Compound, Space group, System, Method, Remark, Result, measured
Ag7Sn, Fm-3m, +0.5% biaxial strain in the (111) plane, r²SCAN, -, atomic volume 18.1 Å³ per atom, -
V2W, #164, -, TPSS, -, density of states N(E) averaged over approximately EF ± 0.4 eV 1.168 states/eV per atom, -
Zn3S2Te, #119, (001) in-plane biaxial strain of +3.6%, GGA-PBEsol, -, computed band gap 1.21 eV, -
CoCuTi2, #44, cell parameters taken from CoCuAl2, HSE12s, doubtful: it relaxed to a cell whose proportions differ from the given one's by over 8%, density of states N(E) averaged over approximately EF ± 0.2 eV 0.558 states/eV per atom; Fermi-surface average of vF 3.423 10⁵ m/s, -
FrKBr2, #166, -, GGA-PBEsol, -, bulk modulus B 13 GPa, -
CaCu2SiP, #107, -, HSE, -, wavenumber of the lowest-lying optical phonon at the Brillouin zone centre (negative if imaginary) 107.2 cm^-1, -
TiV2MoS6, #146, -, HSE, -, atomic volume 15.9 Å³ per atom, -
ε-Au3In, -, (001) in-plane biaxial strain of -0.75%, r²SCAN, -, largest In–ligand distance in the first coordination shell 3.046 Å; out-of-plane strain ε⊥ for the (001) orientation 0.959 %, -
wurtzite zinc oxide, #186, -, HSEsol, -, computed band gap 2.47 eV, band gap = 3.37 eV (wurtzite)
Zn3Pt6CoNi2, C2/m, on the lattice of Mg3Pt6CoNi2, HSE03, -, total magnetic moment per atom 0.46 μB/atom, -
Cu2TiAs2, #164, cell parameters taken from Cu2HfAs2, r2SCAN+D3(BJ)+SOC, -, density of states N(E) averaged over approximately EF ± 0.2 eV 0.261 states/eV per atom, -
Ti2VSi2, #127, -1% strain applied along the [110] axis, r²SCAN, -, density of states N(E) averaged over approximately EF ± 0.2 eV 0.482 states/eV per atom; strain energy per atom 1.265 meV per atom; uniaxial tensile stress (negative in compression) -2.912 GPa, -
LiAlO2, I-42d, -, MACE-MPA-0+D3(BJ) (machine-learned potential), without LO-TO splitting, highest optical phonon frequency at Γ 745 cm^-1, -
MgIn2PbCl6, #146, -, HSE, -, bulk modulus B 21 GPa, -
VTaCSe2, P3m1, "+1.5% biaxial strain in the (11-20) plane, other dimensions held", OFR2, -, density of states N(E) averaged over approximately EF ± 0.2 eV 0.244 states/eV per atom, -
ordered Mg0.75Zn0.25Se0.25Te0.75, #8, (100) in-plane biaxial strain of +1.5%, HSE, -, cell parameter a 14.55 Å; unit-cell parameter b 4.488 Å; c 7.779 Å; calculated density 3.984 g/cm3; average nearest-neighbor distance 2.660 Å; distance from selenium to the closest atom in its first coordination shell 2.545 Å, -
Ti2CN4, #164, -, SCAN+rVV10, -, directionally averaged hole effective mass (harmonic mean) 1.101 m0, -
KAlSi, #187, cell parameters taken from KGaSi, HSE, -, computed minimum direct energy gap 1.146 eV, -
Zn2ScSn, #123, -, r²SCAN, -, room-temperature resistivity 10.6 μΩ·cm, -
Tl2SiSe3, #2, (001) in-plane biaxial strain of -2.4%, HSE, -, largest Si–ligand distance in the first coordination shell 2.321 Å; out-of-plane strain ε⊥ for the (001) orientation 1.308 %, -
B2 ZnMn, -, cell parameters taken from TaMn, r²SCAN, without LO-TO splitting, highest optical phonon frequency at Γ 222 cm^-1, -
HfTiPd, P4/nmm, -, r²SCAN, without LO-TO splitting, highest optical phonon frequency at Γ 298 cm^-1, -
Ta2WNbC2, Pm, -, PET-OMat-S (machine-learned potential), -, heat of formation -0.48 eV atom⁻¹, -
YZrInGa, F-43m, -, GGA-PBEsol, -, heat of formation -0.38 eV atom⁻¹, -
W3Nb, #63, -, optB86b-vdW, -, density of states N(E) averaged over approximately EF ± 0.2 eV 0.360 states/eV per atom, -
ordered Al0.25In0.75O, #38, -, HISS, -, conduction-band effective mass 0.26 m0, -
TaRuNiCu, Pmmm, -, HSE12, -, computed band gap 0.00 eV, -
Cu2HgGeTe2SSe, #8, +2.4% strain applied along the [001] axis, HSE, -, atomic volume 25.5 Å³ per atom, -
iridium trifluoride (IrF3), #167, -, GGA-PBEsol, -, elastic tensor component C44 54.27 GPa; ν (Hill average) 0.302; longitudinal wave velocity of the polycrystalline aggregate 3.467 km/s; shear sound speed (polycrystalline) 1.847 km/s; ΘD (elastic) 267.5 K, -
La6InAgZn4, #139, -, HSE, -, density of states N(E) averaged over approximately EF ± 0.4 eV 0.809 states/eV per atom, -
Ba2BeN2, I4/mmm, "+1.5% uniaxial strain along [100], other dimensions held", r²SCAN, doubtful, ε(0) 38.6, -
Mg2CdZn3O6, #156, -, MACE-MPA-0 (machine-learned potential), -, heat of formation -1.83 eV atom⁻¹, -